{"compound": "C4H8K2N4NiO10", "space_group": "P21/c", "system": "(11-1) surface, terminated by O (out of CHON) over half a plane of C2O2, H2O2, KHO2N, C, CHN (out of CHON) and KHO, from the bulk band edges", "method": "HSE06", "EA [eV]": 2.03}
{"compound": "ferroelectric barium aluminate", "system": "(10-10) surface, terminated by Ba4O4 over O, from the bulk band edges", "method": "HSE06", "EA [eV]": 0.03}
{"compound": "rhombohedral cesium germanium bromide", "system": "(11-20) surface, terminated by Br over CsGeBr, from the bulk band edges", "method": "HSE06", "EA [eV]": 3.60}
{"compound": "Ti6Ba2O13", "space_group": "C2/m", "system": "(100) surface, terminated by half a plane of O over Ba, from the bulk band edges", "method": "HSE06", "EA [eV]": 1.95}
{"compound": "manganese(IV) selenite (Mn(SeO3)2)", "space_group": "P21/c", "system": "(001) surface, terminated by half a plane of Mn over O, from the bulk band edges", "method": "r²SCAN+U", "EA [eV]": 6.23}
{"compound": "PtSr2SbO6", "space_group": "C2/m", "system": "(20-1) surface, terminated by half a plane of O over half a plane of Sb, half a plane of O and Sr, from the bulk band edges", "method": "r2SCAN", "EA [eV]": 4.73}
{"compound": "InGeTaS5", "space_group": "P-1", "system": "(102) surface, terminated by GeS2 over S, from the bulk band edges", "method": "r2SCAN", "EA [eV]": 5.60}
{"compound": "SnAl4O7", "space_group": "Pmn21", "system": "(110) surface, terminated by Al over O, from the bulk band edges", "method": "HSE06", "EA [eV]": 2.90}
{"compound": "SnMnGeO6", "space_group": "P42nm", "system": "(101) surface, terminated by O over MnO, from the bulk band edges", "method": "r²SCAN+U", "EA [eV]": 6.50}
{"compound": "Ni2Te3O8", "space_group": "C2/c", "system": "(100) surface, terminated by half a plane of O over half a plane of Te, half a plane of O and O, from the bulk band edges", "method": "HSE06", "EA [eV]": 1.96}
{"compound": "high-temperature WLa2O6", "system": "(100) surface, terminated by 2 O over La2WO2, from the bulk band edges", "method": "HSE06", "EA [eV]": 3.93}
{"compound": "manganese selenite (MnSeO3)", "space_group": "P21/c", "system": "(001) surface, terminated by MnO over O, from the bulk band edges", "method": "r²SCAN+U", "EA [eV]": 2.17}
{"compound": "PdS2O8", "space_group": "C2/m", "system": "(100) surface, terminated by O over S, O and 2 O, from the bulk band edges", "method": "r²SCAN+rVV10", "EA [eV]": 7.69}
{"compound": "BaTeS3", "space_group": "Pnma", "system": "(011) surface, terminated by half a plane of Te over S, from the bulk band edges", "method": "HSE06", "EA [eV]": 3.20}
{"compound": "monoclinic FeNbO4", "space_group": "P2/c", "system": "(011) surface, ending in O over Fe, from the bulk band edges", "method": "r²SCAN+U", "EA [eV]": 4.20}
{"compound": "Al4GaP5", "space_group": "Imm2", "system": "(152) surface, terminated by Al4GaP5 over Al4GaP5, from the bulk band edges", "method": "r2SCAN", "EA [eV]": 3.96}
{"compound": "CrBaSeO6", "space_group": "C2", "system": "(10-1) surface, terminated by O over BaCrSeO3, from the bulk band edges", "method": "HSE06", "EA [eV]": 3.83}
{"compound": "CdGeAsP", "space_group": "Cc", "system": "(110) surface, ending in half a plane of As over Cd and P, from the bulk band edges", "method": "HSE06", "EA [eV]": 3.84}
{"compound": "gadolinium niobate (GdNbO4)", "space_group": "I41/a", "system": "(001) surface, terminated by 2 O over GdNb, from the bulk band edges", "method": "HSE06", "EA [eV]": 2.85}
{"compound": "CsSbClF3", "space_group": "I-42m", "system": "(112) surface, terminated by half a plane of Cl over 2 Cs, from the bulk band edges", "method": "r2SCAN", "EA [eV]": 1.96}
{"compound": "calcite-type gallium borate", "space_group": "R-3c", "system": "(01-12) surface, terminated by half a plane of BO over O, from the bulk band edges", "method": "HSE06", "EA [eV]": 3.58}
{"compound": "GaCrTeO6", "space_group": "P42nm", "system": "(101) surface, ending in O over Cr, from the bulk band edges", "method": "HSE06", "EA [eV]": 3.73}
{"compound": "Fe3CaO5", "space_group": "Cmcm", "system": "(001) surface, terminated by CaO over O, from the bulk band edges", "method": "HSE06", "EA [eV]": 1.56}
{"compound": "gallium tantalate (GaTaO4)", "space_group": "C2/m", "system": "(100) surface, terminated by O over Ga, O and O, from the bulk band edges", "method": "HSE06", "EA [eV]": 2.84}